| Crystal | Symmetry | Functional | Remark | Onset of direct absorption at 1 per μm [eV] | Calculated onset above band gap [eV] | Onset of direct absorption at 10 per μm [eV] | Direct absorption at 589 nm [per μm] | Efficiency of an ideal solar cell 0.5 μm thick by direct absorption [%] |
|---|---|---|---|---|---|---|---|---|
| scheelite YLF | - | r2SCAN shifted to the HSE06 gap | - | 10.36 | 0.02 | 10.41 | 0.00 | 0.0 |
| MoAs2O7 | No. 14 | r2SCAN+U+rVV10 shifted to the HSE06 gap | - | 4.06 | 0.29 | 4.44 | 0.00 | 0.0 |
| Pb2OF2 | No. 137 | r2SCAN shifted to the HSE06 gap | - | 4.09 | 0.25 | 4.45 | 0.00 | 0.0 |
| Sr2ZnTeO6 | No. 12 | r2SCAN shifted to the HSE06 gap | - | 4.06 | 0.60 | 4.70 | 0.00 | 0.0 |
| Sm2O2(CN2) | No. 164 | r2SCAN shifted to the HSE06 gap | 4f levels left out | 5.58 | 0.53 | 5.97 | 0.00 | 0.0 |
| KPb2LaCl8 | Pmmm | r2SCAN shifted to the HSE06 gap+SOC | - | 4.39 | 0.54 | 4.53 | 0.00 | 0.0 |
| Cs2AmO2F4 | No. 12 | r2SCAN shifted to the HSE06 gap | - | 5.08 | 1.38 | 5.39 | 0.00 | 0.0 |
| KGdSe2 | R-3m | r2SCAN+rVV10 shifted to the HSE06 gap | - | 3.28 | 0.53 | 3.45 | 0.00 | 2.0 |
| LiAgSrCl4 | No. 74 | r2SCAN+rVV10 shifted to the HSE06 gap | - | 4.98 | 0.29 | 6.00 | 0.00 | 0.0 |
| CaTiTeO6 | No. 163 | r2SCAN shifted to the HSE06 gap | - | 4.78 | 0.37 | 5.00 | 0.00 | 0.0 |
| delta-tungsten trioxide | - | r2SCAN shifted to the HSE06 gap | - | 3.59 | 0.60 | 3.99 | 0.00 | 1.3 |
| RbK2ZnH5 | No. 140 | r2SCAN shifted to the HSE06 gap | - | 4.56 | 0.06 | 5.50 | 0.00 | 0.0 |
| SnP2O3Cl8 | No. 2 | r2SCAN+rVV10 shifted to the HSE06 gap | - | 4.87 | 0.13 | 5.65 | 0.00 | 0.0 |
| MgZnTe2 | I-42d | r2SCAN+rVV10 shifted to the HSE06 gap | - | 2.83 | 0.04 | 3.64 | 0.00 | 6.4 |
| CsK4Br5 | No. 71 | r2SCAN+rVV10 shifted to the HSE06 gap | - | 5.58 | 0.02 | 6.39 | 0.00 | 0.0 |
| KSb4F13 | I4/m | r2SCAN+rVV10 shifted to the HSE06 gap | - | 6.15 | 0.14 | 6.47 | 0.00 | 0.0 |